| compound | symmetry | method | remark | HfTi3O8–ZrTi3O8 mixing energy (Immm endmembers as reference) [meV/atom] |
|---|---|---|---|---|
| HfZrTi6O16 (hafnium zirconium titanium oxide) | Pmmm | MACE-MPA-0 (machine-learned potential) | doubtful: the cell and its end members may not have kept one structure | 0.316 |